According to r2SCAN, a Zn atom (bonded to 3 O; to 4 O without the defect; 1.59 Å from the defect) at an O vacancy with one H 2.9 Å away (charge -1; as H on metal; the missing O was bonded to 4 Zn; the metals nearest to the vacant site are Zn at 1.5 Å, Zn at 1.6 Å, Zn at 1.8 Å, Zn at 2.3 Å and Zn at 3.2 Å) in In-Zn-O in the amorphous phase (In:Zn at. ratio 1:2) (remark: not checked against measurements; a learned potential made the glass; it may ionize in a larger cell; metals trap two of the electrons, and in HSE06 such forms are almost never as stable as charge +1; without the cell's charged background, about 0.2 eV higher per unit of positive charge; with the core hole its sign may differ) has an initial-state Zn 1s core-level binding energy shift relative to the Zn average in the defect-free film of 0.54 eV and a Zn 1s binding energy shift in the initial-state approximation, relative to the same atom without the defect of 0.61 eV. According to r2SCAN, a Zn atom (bonded to 4 O; 3.94 Å from the defect) at an O vacancy with one H 4.0 Å away (charge -1; as H on metal; the missing O was bonded to 2 In and 2 Zn; the metals nearest to the vacant site are Ga at 1.6 Å, In at 1.6 Å, Zn at 2.1 Å, Ga at 3.2 Å and Zn at 3.4 Å) in amorphous In-Ga-Zn oxide (In:Ga:Zn = 3:1:1) (remark: not checked against measurements; a learned potential made the glass; it may ionize in a larger cell; metals trap two of the electrons, and in HSE06 such forms are almost never as stable as charge +1; without the cell's charged background, about 0.2 eV higher per unit of positive charge; with the core hole its sign may differ) has an initial-state Zn 1s core-level binding energy shift relative to the Zn average in the defect-free film of 0.08 eV and a Zn 1s binding energy shift in the initial-state approximation, relative to the same atom without the defect of -0.08 eV. At the r2SCAN level, a Zn atom (bonded to 4 O; to 5 O without the defect; 2.50 Å from the defect) at an O vacancy (charge +2; the missing O was bonded to 2 In and 2 Zn; nearest metals Zn at 2.1 Å, In at 2.4 Å, Zn at 2.5 Å, In at 2.7 Å and In at 3.2 Å) in amorphous In-Zn oxide (In:Zn = 2:1) (remark: not checked against measurements; a learned potential made the glass; without the cell's charged background, about 0.2 eV higher per unit of positive charge; with the core hole its sign may differ) shows an initial-state Zn 1s core-level binding energy shift relative to the Zn average in the defect-free film of 0.65 eV and a Zn 1s binding energy shift in the initial-state approximation, relative to the same atom without the defect of 0.56 eV. According to r2SCAN, a Zn atom (bonded to 4 O; 2.96 Å from the defect) at an O vacancy (charge 0; the missing O was bonded to 1 In and 3 Zn; nearest metals Zn at 1.5 Å, Zn at 1.5 Å, In at 2.1 Å, Zn at 2.5 Å and Zn at 3.0 Å) in In-Zn-O in the amorphous phase (In:Zn at. ratio 1:3) (remark: not checked against measurements; a learned potential made the glass; it may ionize in a larger cell; with the core hole its sign may differ) has an initial-state Zn 1s core-level binding energy shift relative to the Zn average in the defect-free film of 0.41 eV and a Zn 1s binding energy shift in the initial-state approximation, relative to the same atom without the defect of 0.02 eV. At the r2SCAN level, a Zn atom (neighbours O at 1.94, 1.98 and 2.03 Å; H at 1.74 Å; nearest metal Zn at 3.01 Å; 1.74 Å from the defect) at an O vacancy holding one H (charge +1; as H on metal; the missing O was bonded to 4 Zn; nearest metals Zn at 1.9 Å, Zn at 1.9 Å, Zn at 1.9 Å, Zn at 2.2 Å and Ga at 3.4 Å) in a-In–Ga–Zn–O with cation ratio In:Ga:Zn = 5:1:6 (remark: not checked against measurements; a learned potential made the glass; without the cell's charged background, about 0.2 eV higher per unit of positive charge; with the core hole its sign may differ) shows an initial-state Zn 1s core-level binding energy shift relative to the Zn average in the defect-free film of 0.61 eV and a Zn 1s binding energy shift in the initial-state approximation, relative to the same atom without the defect of 0.78 eV. At the r2SCAN level, a Zn atom (bonded to 5 O; 3.30 Å from the defect) at interstitial H (charge -1; as H on metal; nearest metals Zn at 1.7 Å, Zn at 1.7 Å, Zn at 1.7 Å, Zn at 3.3 Å and Zn at 3.4 Å) in amorphous In-Zn oxide (In:Zn = 1:5) (remark: not checked against measurements; a learned potential made the glass; usually not the lowest form at this charge; without the cell's charged background, about 0.2 eV higher per unit of positive charge; with the core hole its sign may differ) shows an initial-state Zn 1s core-level binding energy shift relative to the Zn average in the defect-free film of -0.09 eV and a Zn 1s binding energy shift in the initial-state approximation, relative to the same atom without the defect of 0.03 eV. According to r2SCAN, a Zn atom (bonded to 4 O; 2.44 Å from the defect) (the lower in shift of 2 such) at interstitial H (charge +1; as a hydroxyl; nearest metals Zn at 2.4 Å, Zn at 2.4 Å, Zn at 2.5 Å, Zn at 2.6 Å and Zn at 2.8 Å) in Ga-Zn-O in the amorphous phase (Ga:Zn at. ratio 1:5) (remark: not checked against measurements; a learned potential made the glass; includes a lasting rearrangement of the glass; without the cell's charged background, about 0.2 eV higher per unit of positive charge; with the core hole its sign may differ) has an initial-state Zn 1s core-level binding energy shift relative to the Zn average in the defect-free film of -0.19 eV and a Zn 1s binding energy shift in the initial-state approximation, relative to the same atom without the defect of -0.23 eV. According to r2SCAN, a Zn atom (bonded to 4 O; 3.79 Å from the defect) at an O vacancy (charge 0; the missing O was bonded to 1 In, 1 Ga and 2 Zn; nearest metals Zn at 1.6 Å, Zn at 1.6 Å, In at 2.0 Å, Ga at 2.3 Å and Zn at 3.3 Å) in a-In–Ga–Zn–O with cation ratio In:Ga:Zn = 2:1:3 (remark: not checked against measurements; a learned potential made the glass; with the core hole its sign may differ) has an initial-state Zn 1s core-level binding energy shift relative to the Zn average in the defect-free film of 0.32 eV and a Zn 1s binding energy shift in the initial-state approximation, relative to the same atom without the defect of 0.06 eV. At the r2SCAN level, a Zn atom (bonded to 4 O; 3.34 Å from the defect) at interstitial H (charge +1; as a hydroxyl; nearest metals Ga at 2.4 Å, Zn at 2.5 Å, Ga at 2.5 Å, Ga at 2.6 Å and Zn at 3.3 Å) in Ga-Zn-O in the amorphous phase (Ga:Zn at. ratio 2:1) (remark: not checked against measurements; a learned potential made the glass; without the cell's charged background, about 0.2 eV higher per unit of positive charge; with the core hole its sign may differ) shows an initial-state Zn 1s core-level binding energy shift relative to the Zn average in the defect-free film of 0.06 eV and a Zn 1s binding energy shift in the initial-state approximation, relative to the same atom without the defect of 0.22 eV. According to r2SCAN, a Zn atom (bonded to 4 O; 3.31 Å from the defect) at interstitial H (charge -1; as H on metal; nearest metals In at 1.9 Å, In at 2.0 Å, Zn at 2.3 Å, Zn at 2.8 Å and In at 3.2 Å) in a-In–Ga–Zn–O with cation ratio In:Ga:Zn = 3:1:2 (remark: not checked against measurements; a learned potential made the glass; usually not the lowest form at this charge; without the cell's charged background, about 0.2 eV higher per unit of positive charge; with the core hole its sign may differ) has an initial-state Zn 1s core-level binding energy shift relative to the Zn average in the defect-free film of -0.23 eV and a Zn 1s binding energy shift in the initial-state approximation, relative to the same atom without the defect of -0.16 eV. At the r2SCAN level, a Zn atom (neighbours O at 1.81, 1.89 and 2.01 Å; nearest metal Zn at 2.70 Å; 2.38 Å from the defect) at an O vacancy (charge +2; the missing O was bonded to 4 Zn; nearest metals Zn at 2.4 Å, Zn at 2.8 Å, Zn at 3.0 Å, Zn at 3.1 Å and Ga at 3.6 Å) in a-In–Ga–Zn–O with cation ratio In:Ga:Zn = 1:3:6 (remark: not checked against measurements; a learned potential made the glass; includes a lasting rearrangement of the glass; without the cell's charged background, about 0.2 eV higher per unit of positive charge; with the core hole its sign may differ) shows an initial-state Zn 1s core-level binding energy shift relative to the Zn average in the defect-free film of 1.48 eV and a Zn 1s binding energy shift in the initial-state approximation, relative to the same atom without the defect of 1.03 eV. At the r2SCAN level, a Zn atom (bonded to 4 O; 3.01 Å from the defect) at interstitial H (charge -1; as a hydroxyl; nearest metals Zn at 2.3 Å, In at 2.6 Å, Ga at 2.8 Å, In at 2.9 Å and Zn at 3.0 Å) in a-In–Ga–Zn–O with cation ratio In:Ga:Zn = 5:1:3 (remark: not checked against measurements; a learned potential made the glass; it may ionize in a larger cell; metals trap two of the electrons, and in HSE06 such forms are almost never as stable as charge +1; without the cell's charged background, about 0.2 eV higher per unit of positive charge; with the core hole its sign may differ) shows an initial-state Zn 1s core-level binding energy shift relative to the Zn average in the defect-free film of 0.15 eV and a Zn 1s binding energy shift in the initial-state approximation, relative to the same atom without the defect of 0.12 eV. At the r2SCAN level, a Zn atom (bonded to 4 O; 1.96 Å from the defect) at an O vacancy with one H 2.1 Å away (charge -1; as H on metal; the missing O was bonded to 1 Ga and 3 Zn; the metals nearest to the vacant site are Ga at 1.7 Å, Zn at 1.8 Å, Zn at 2.0 Å, Zn at 2.6 Å and Zn at 2.7 Å) in amorphous InGaZnO4 cooled from the melt at 270 K/ps (remark: not checked against measurements; a learned potential made the glass; it may ionize in a larger cell; metals trap two of the electrons, and in HSE06 such forms are almost never as stable as charge +1; includes a lasting rearrangement of the glass; without the cell's charged background, about 0.2 eV higher per unit of positive charge; with the core hole its sign may differ) shows an initial-state Zn 1s core-level binding energy shift relative to the Zn average in the defect-free film of -0.06 eV and a Zn 1s binding energy shift in the initial-state approximation, relative to the same atom without the defect of 0.11 eV. According to r2SCAN, a Zn atom (with a share of the trapped electrons; neighbours O at 2.00, 2.01 and 2.03 Å; nearest metal Zn at 2.61 Å; 1.9 Å from the defect) at an O vacancy (charge 0; the missing O was bonded to 4 Zn; nearest metals Zn at 1.6 Å, Zn at 1.9 Å, Zn at 1.9 Å, Zn at 3.0 Å and In at 3.6 Å) in a-In–Ga–Zn–O with cation ratio In:Ga:Zn = 1:1:4 (remark: not checked against measurements; a learned potential made the glass; with the core hole its sign may differ) has an initial-state Zn 1s core-level binding energy shift relative to the Zn average in the defect-free film of 0.63 eV and a Zn 1s binding energy shift in the initial-state approximation, relative to the same atom without the defect of 0.37 eV. According to r2SCAN, a Zn atom (bonded to 4 O; to 5 O without the defect; 1.99 Å from the defect) at an O vacancy with two H 2.2 and 4.7 Å away (charge +2; as one H on metal and a hydroxyl; the missing O was bonded to 2 In, 1 Ga and 1 Zn; the metals nearest to the vacant site are Zn at 2.0 Å, Ga at 2.1 Å, In at 2.5 Å, In at 2.9 Å and Ga at 3.2 Å) in amorphous In-Ga-Zn oxide (In:Ga:Zn = 1:2:1) (remark: not checked against measurements; a learned potential made the glass; without the cell's charged background, about 0.2 eV higher per unit of positive charge; with the core hole its sign may differ) has an initial-state Zn 1s core-level binding energy shift relative to the Zn average in the defect-free film of 0.02 eV and a Zn 1s binding energy shift in the initial-state approximation, relative to the same atom without the defect of -0.18 eV. According to r2SCAN, a Zn atom (bonded to 4 O; to 3 O without the defect; 3.66 Å from the defect) at an O vacancy holding two H (charge 0; as two H on metals; the missing O was bonded to 2 Ga and 1 Zn; nearest metals Zn at 1.7 Å, Ga at 2.3 Å, Ga at 2.3 Å, Zn at 3.4 Å and Ga at 3.4 Å) in amorphous Ga-Zn oxide (Ga:Zn = 1:2) (remark: not checked against measurements; a learned potential made the glass; with the core hole its sign may differ) has an initial-state Zn 1s core-level binding energy shift relative to the Zn average in the defect-free film of 0.62 eV and a Zn 1s binding energy shift in the initial-state approximation, relative to the same atom without the defect of -0.33 eV. According to r2SCAN, a Zn atom (neighbours O at 1.88, 1.93 and 1.99 Å; H at 1.65 Å; nearest metal Ga at 2.88 Å; 1.65 Å from the defect) at an O vacancy holding one H (charge +1; as H on metal; the missing O was bonded to 1 Ga and 2 Zn; nearest metals Zn at 2.0 Å, Ga at 2.1 Å, Zn at 2.3 Å, Ga at 2.9 Å and Ga at 3.2 Å) in Ga-Zn-O in the amorphous phase (Ga:Zn at. ratio 1:1) (remark: not checked against measurements; a learned potential made the glass; without the cell's charged background, about 0.2 eV higher per unit of positive charge; with the core hole its sign may differ) has an initial-state Zn 1s core-level binding energy shift relative to the Zn average in the defect-free film of 0.66 eV and a Zn 1s binding energy shift in the initial-state approximation, relative to the same atom without the defect of 0.63 eV. According to r2SCAN, a Zn atom (bonded to 4 O; 3.93 Å from the defect) at interstitial H (charge -1; as a hydroxyl; nearest metals In at 2.7 Å, Zn at 2.7 Å, Zn at 2.7 Å, Ga at 2.9 Å and Zn at 3.0 Å) in a-In–Ga–Zn–O with cation ratio In:Ga:Zn = 2:1:2 (remark: not checked against measurements; a learned potential made the glass; metals trap two of the electrons, and in HSE06 such forms are almost never as stable as charge +1; includes a lasting rearrangement of the glass; without the cell's charged background, about 0.2 eV higher per unit of positive charge; with the core hole its sign may differ) has an initial-state Zn 1s core-level binding energy shift relative to the Zn average in the defect-free film of 0.02 eV and a Zn 1s binding energy shift in the initial-state approximation, relative to the same atom without the defect of -0.13 eV. At the r2SCAN level, a Zn atom (bonded to 4 O; 3.27 Å from the defect) at an O vacancy (charge 0; the missing O was bonded to 3 In; nearest metals In at 1.4 Å, In at 2.1 Å, In at 2.2 Å, Ga at 3.1 Å and Zn at 3.3 Å) in a-In–Ga–Zn–O with cation ratio In:Ga:Zn = 2:3:1 (remark: not checked against measurements; a learned potential made the glass; with the core hole its sign may differ) shows an initial-state Zn 1s core-level binding energy shift relative to the Zn average in the defect-free film of 0.22 eV and a Zn 1s binding energy shift in the initial-state approximation, relative to the same atom without the defect of 0.01 eV. According to r2SCAN, a Zn atom (bonded to 4 O; 2.76 Å from the defect) at two interstitial H from a split H2 (charge 0; as one H on metal and a hydroxyl; the metals nearest to either H are Ga at 1.6 Å, Ga at 2.4 Å, Ga at 2.5 Å, Zn at 2.8 Å and Ga at 3.0 Å) in Ga-Zn-O in the amorphous phase (Ga:Zn at. ratio 5:1) (remark: not checked against measurements; a learned potential made the glass; with the core hole its sign may differ) has an initial-state Zn 1s core-level binding energy shift relative to the Zn average in the defect-free film of -0.11 eV and a Zn 1s binding energy shift in the initial-state approximation, relative to the same atom without the defect of -0.08 eV. At the r2SCAN level, a Zn atom (bonded to 4 O; 3.30 Å from the defect) at interstitial H (charge -1; as H on metal; nearest metals Zn at 1.6 Å, In at 1.9 Å, Zn at 2.2 Å, In at 3.2 Å and In at 3.2 Å) in amorphous In-Zn oxide (In:Zn = 1:1) (remark: not checked against measurements; a learned potential made the glass; usually not the lowest form at this charge; without the cell's charged background, about 0.2 eV higher per unit of positive charge; with the core hole its sign may differ) shows an initial-state Zn 1s core-level binding energy shift relative to the Zn average in the defect-free film of -0.01 eV and a Zn 1s binding energy shift in the initial-state approximation, relative to the same atom without the defect of -0.13 eV.